Simulation summary

* amorphous SiO2 with 4.1 OH per nm², bis(cyclopentadienyl)dimethylhafnium adsorbed on a full inhibitor layer of trimethoxy(propyl)silane (bound by Si(nPr)(OMe)3 + H* → SiC5H13O2* + CH4O; 2.8 per nm²), less one molecule per cell,, 1.45 nm² cell: transition-state theory on r2SCAN+rVV10 (remark: not checked against measurements; one patch of a glass that a learned potential made; the slab has a lower form; with estimated vibrations) Arrhenius activation energy of molecular desorption (250 °C) 0.66 eV, log10 of the prefactor of molecular desorption in s⁻¹ (250 °C) 17.8, log10 of the rate constant of molecular desorption in s⁻¹ (150 °C) 9.9, log10 of the rate constant of molecular desorption in s⁻¹ (250 °C) 11.5, log10 of the rate constant of molecular desorption in s⁻¹ (350 °C) 12.5